According to HISS, a V_N–F complex near the Si3N4/polar GaN interface (1.4 Å into the GaN from interface 1, the Ga face, (0001), of GaN against Si3N4) (remark: one site in one model; not checked against measurements) has a binding energy (positive if bound) relative to a free F atom (charge +2 before and after) of 6.48 eV, a binding energy (positive if bound) relative to a free F atom (charge +1 before and after) of 3.83 eV, a binding energy (positive if bound) relative to a free F atom (charge 0 before and after) of 4.61 eV, a binding energy (positive if bound) relative to a free F atom (Fermi level at the VBM of GaN) of 5.53 eV and a binding energy (positive if bound) relative to a free F atom (Fermi level at mid-gap of GaN) of 5.23 eV.